We ran hybrid DFT (HSE06) on the Ta–Sr complex (TaHf–SrHf) in o-hafnium oxide (Pca2₁, no. 29) (remark: the host may rearrange around Sr_Hf–Ta_Hf(+2); shallow levels aren't counted) and found that its max. stable charge state is 2 e.